DFT results

Within hybrid DFT (HSE06), As_Al in alpha-Al2O3 (space group R-3c, No. 167) (charge +1, spin 1/2, about C3 symmetry, nucleus: As with 6 O at 1.93 to 2.00 Å, part of the defect and with the most spin) (remark: this charge is never the stable one; the isotropic part lacks core polarization; in a test radical the isotropic part was over 25% off the all-electron value) is found to have an arsenic-75 hyperfine tensor eigenvalue with the smallest absolute value of 8398 MHz, an intermediate-magnitude principal value of the ⁷⁵As hyperfine tensor of 8398 MHz and a ⁷⁵As A-tensor principal value A3 (ordered by increasing magnitude) of 8406 MHz.
gaseous InMeBr (name: bromo(methyl)indium) was studied in r2SCAN-D4//ωB97X-D3(BJ) (remark: not checked against measurements), where its vertical IP equals 7.85 eV, its IE_ad equals 6.93 eV, its vertical electron affinity equals 1.56 eV, its adiabatic electron affinity equals 2.04 eV and its anion vertical detachment energy equals 2.26 eV.
Within r2SCAN-D4//ωB97X-D3(BJ), the gas-phase ion-pair formation e⁻ + SiF3(StBu) → SiF3⁻ + StBu⁺ (rearranged) + e⁻ (remark: not checked against measurements) is found to have a thermochemical reaction threshold ΔE(0 K) of 7.98 eV.
Rh on Si's site in diamond cubic Si (space group Fd-3m) (net spin 1 μB at charge 0 and 0 μB at charge -1) was studied in DFT (r2SCAN), where its offset ΔQ of the potential energy curve minima for charge states 0 and -1 equals 2.23 amu^½ Å and its largest atom displacement on changing charge state, 0/-1 equals 0.14 Å.